PBEsol (partly with r2SCAN force constants) + T-matrix and Boltzmann transport predicts that interstitial Ni in bixbyite In2O3 (Ia-3) (charge +4, no free-carrier scattering, 1e20 defects/cm³) (remark: the same calculation in r2SCAN missed its lab check on dopants that give free carriers; the defect's scattering is probably a little low) has an average phonon-defect scattering rate at 0.5 THz due to force-constant changes only of 0.68 ns⁻¹, an average phonon-defect scattering rate at 1 THz due to force-constant changes only of 11 ns⁻¹, an average phonon-defect scattering rate at 1.5 THz due to force-constant changes only of 58 ns⁻¹, an average phonon-defect scattering rate at 2 THz due to force-constant changes only of 240 ns⁻¹, an average phonon-defect scattering rate at 3 THz due to force-constant changes only of 170 ns⁻¹ and an average phonon-defect scattering rate at 4 THz due to force-constant changes only of 180 ns⁻¹.
HSE06 on r2SCAN geometries gives an H atom (neighbours Ga at 1.68 Å (which has 4 O), In at 2.02 Å (5 O); nearest O at 2.60 and 2.85 Å) at an O vacancy holding one H (charge 0; as H on metal; the missing O was bonded to 1 In, 1 Ga and 1 Zn; nearest metals In at 1.9 Å, Ga at 1.9 Å, Zn at 2.3 Å, Ga at 3.5 Å and Ga at 3.7 Å) in amorphous In-Ga-Zn oxide (In:Ga:Zn = 1:4:1) (remark: not checked against measurements; a learned potential made the glass; it may ionize in a larger cell; this form is never the stable one in HSE06) a Fermi contact term of the ¹H hyperfine interaction of 48 MHz, a smallest-magnitude principal value of the ¹H hyperfine tensor of 41.0 MHz, a principal ¹H hyperfine coupling constant of intermediate magnitude of 41.4 MHz and a ¹H hyperfine interaction along the principal axis of strongest coupling of 61.4 MHz.
r2SCAN+rVV10 predicts that non-polar orthorhombic (Pbcn) Hf0.5Zr0.5O2 with S on 1.56% of the anion sites (stress-free, one quasi-random Hf16Zr16O63S cell) (remark: not checked against measurements) has a shortest pseudocubic lattice parameter of 4.980 Å, an intermediate pseudo-cubic cell parameter of 5.211 Å and a longest pseudocubic lattice constant of 5.684 Å.
DD-RSH-CAM predicts that interstitial Au in 3C-SiC (F-43m) (remark: a lower state may be missing; the guest may have taken a host atom's site; this method missed its lab check on levels) has a PL FWHM (300 K, electron capture, initial charge +2) of 0.37 eV.
HSE06//r2SCAN+rVV10 gives hydroxylated m-ZrO₂(001) (7.5 bridging OH nm⁻²) after exchange of 0.9 OH nm⁻² for Br (surface area of 1.07 nm² per cell) an E_v of the slab's upper half relative to E_vac of -7.31 eV and a vacuum-referenced CBM projected on the upper half of the slab of -2.73 eV.
LAK on r2SCAN geometries predicts that an O atom (bonded to 2 Ga and 1 Zn at 1.82 to 2.09 Å) in amorphous GaZnO_x (Ga/Zn = 2/1) (pristine structure from quench run 3) (remark: such values missed their lab check; a learned potential made the glass) has a nuclear quadrupole coupling constant C_Q of ¹⁷O of 4.75 MHz.
harmonic transition-state theory on rev-vdW-DF2 predicts that the dissociation of adsorbed MoO₂Cl₂ into adsorbed MoOCl₂ and O on Cl-covered, Si-terminated tetragonal MoSi₂(112) (4.8 Cl nm⁻²) (in-plane cell area 1.24 nm²) (remark: this method missed its lab check on clean surfaces' barriers; the saddle has no imaginary mode on a rigid slab; the surface itself rearranges; the layer rearranges into a higher form than its reference, and a lower one may exist; may be too fast, as any rise to the separated fragments isn't counted) has a decadic logarithm of the reactive sticking coefficient at 300 °C in the absence of blocking by the layer of 0.0.
DFT-r2SCAN predicts that O-doped GaSb (F-43m, 2.7×10²⁰ cm⁻³, 1.56% of Sb sites substituted) (neutral dopants in periodic images, cell of undoped host at r2SCAN+rVV10, 3m, no SOC) (remark: not checked against measurements; another form is close in energy, and other methods may prefer it; one dopant per cell can't show mixed charge states) has a number of free carriers per dopant atom in the host bands of 0.00.
r2SCAN+rVV10 gives the etch step (*O)TiF3 + HF(g) + H2O(g) → *OH + H2O(g) + TiF4(g) (HF breaking the last Ti-O back bond, with H2O as the proton's relay; once the site has reacted with 2 HF; Ti in place of the reacting Si atom; the site also has a dative bond to *OH) on hydroxylated α-cristobalite SiO₂(101) (4.9 OH/nm², single silanols) (simulation cell of 1.63 nm²) (remark: the saddle covers only a later part of the step) a zero-point energy correction to the barrier relative to the adsorbed reactant of -0.01 eV.
RPBE on r2SCAN geometries gives Zr diffusion by exchange with a vacancy in hexagonal NbN (P-6m2) (substituting for Nb, as a complex with a vacant Nb site) (remark: not checked against measurements) a solute–vacancy binding energy (positive = attractive) of 0.37 eV.
optB88-vdW//rev-vdW-DF2 predicts that the reaction CuCl* + Al* → AlCl* + Cu* on Al/Cu-terminated θ-CuAl2(101) (remark: the same calculation in rev-vdW-DF2 missed its lab check) has an activation energy relative to the separately adsorbed reactants of 0.34 eV.
harmonic transition-state theory on optB88-vdW//rev-vdW-DF2 predicts that the surface reaction HCOOH_ads → CHOH_ads + O_ads on Mo(321) with 3.0 × 10¹⁴ cm⁻² of preadsorbed (CH₃)₃CN (in-plane cell area 1.67 nm²) (remark: the same calculation in rev-vdW-DF2 missed its lab check on clean surfaces' barriers; the layer rearranges into a lower form than its reference; the layer has a lower arrangement that the search missed; counts from the reactant's rearranged layer; the search may have missed a lower arrangement of the layer) has a log10 of the forward rate coefficient in s⁻¹ at 200 °C of 9.6, a log10 of the forward rate coefficient in s⁻¹ at 300 °C of 10.3, a log10 of the forward rate coefficient in s⁻¹ at 400 °C of 10.7 and a log10 k_b (s⁻¹ per site, unit coverages) at 300 °C of -0.7.